1. clean 2×1-reconstructed Si(001) surface containing rebonded SB steps, reaction GeH4(g) → GeH3* + H* (dissociative adsorption) at two neighbouring rebonded atoms at a step's foot (bare Si and bare Si), 4.73 nm² cell: transition-state theory on HSE06-D3(BJ)//r2SCAN+rVV10 (remark: r2SCAN+rVV10 missed its lab check on barriers; the steps were kept buckled, though a level form with spins is lower in some methods) log rate (base 10, s⁻¹ per free site) with the gas at 1 Torr as the initial state, at 600 °C 4.6, log rate (base 10, s⁻¹ per free site) with the gas at 1 Torr as the initial state, at 800 °C 4.3, log rate (base 10, s⁻¹ per free site) with the gas at 1 Torr as the initial state, at 1000 °C 4.2